When H_i point defect near the interface of a-La2O3 on a-HfO2 (1.2 Å deep in the amorphous La2O3 measured from interface #1, number of bonds: 1 to O for charge +1 e, 3 to La for charge -1 e) is calculated with TASK (remark: one site in one model; shallow levels aren't counted; includes a wider rearrangement of the stack), the q(E_F = E_VBM), a-La2O3 is 1 e and the most stable charge state when E_F lies at the CBM of a-La2O3 is -1 e. When O vacancy with added F near the amorphous La2O3/amorphous SiO2 interface (3.1 Å into the a-La2O3 from interface 1) is calculated with TASK (remark: one site in one model; shallow levels aren't counted), the q(E_F = E_VBM), a-La2O3 is 1 e and the most stable charge state when E_F lies at the CBM of a-La2O3 is -1 e.